Computed values

## bare AlN(10-10), etch step *AlCl2 + HCl(g) → *AlCl2-Cl + H (on 1 N) (HCl splitting its H-Cl bond; once the site has reacted with 2 HCl), 0.93 nm² cell
r²SCAN+rVV10 results
remark: the reference surface relaxed to a lower form; the saddle covers only a later part of the step; the site starts with other ligands than the equation's
Al-Cl distance at the transition state (a bond that the reaction forms): 2.49 Å
scissile Cl–H bond length in the transition structure: 2.98 Å